Computed values

At the rev-vdW-DF2 level, Mo(cyclo[CCHCHCHCHCH]) adsorbed on Si-terminated Mo5Si3(110) shows a net Bader charge of the adsorbate of -0.15 e, an adsorption-induced work function change at a coverage of one adsorbate per 1.01 nm² of -0.80 eV and a maximum harmonic vibrational wavenumber of the adsorbate of 3112 1/cm.

According to PBEsol, the band of the C-H stretch of CH2 bonded to C and N (the higher in wavenumber of 2 such; one mode per cell) at the reacting site after the step Si-H* + Hf(NEtMe)4 → Si-NEtMe* + HfH(NEtMe)3 on Si(100)-(2×1):H with one H bonded to each Si of every dimer (1.2 nm² cell) (remark: not checked against measurements; the product may have lower forms; rough, from few k-points) has an IR intensity per cell summed over both in-plane directions of 9.8 km/mol.

At the r2SCAN+rVV10 level, Co_4/graphene (lowest form found, unreacted with the surface) (remark: this method missed its lab check) shows a cluster binding energy per atom vs. separated adatoms on the surface (positive = bound) of 1.43 eV, an E_(N−1) + E1 − EN (adsorbed clusters and isolated adatom) of 1.97 eV, an Eb = (E_slab + n E_atom − E_cluster/slab)/n of 2.24 eV and an energy to split into supported clusters of 2 and 2 atoms of 1.98 eV.

According to HSE06 on r2SCAN geometries, Mn on B's site at the coherent twin boundary on (111) in BN (F-43m) (a rotation twin, charge -1) (remark: not checked against measurements) has a dopant segregation energy at the site closest to the fault plane, taken from the side of the polar fault with the lower dopant energy, negative values meaning segregation is favored of -0.123 eV and a dopant segregation energy at the most favorable site near the fault, taken from the side of the polar fault with the lower dopant energy, negative values meaning segregation is favored of -0.195 eV.